Simulation summary

Th4ZrAgIn2 in I4/mcm, (110) surface by DFT-r2SCAN => work function 3.43 eV
LuPd in Cmcm, (001) face by r²SCAN+rVV10 => work function 3.73 eV
Co9Ge2Si in Immm, (123) face by DFT-r2SCAN => work function 4.88 eV
Zr2Fe3Pd in R-3m, (0001) surface by DFT-r2SCAN => work function 3.35 eV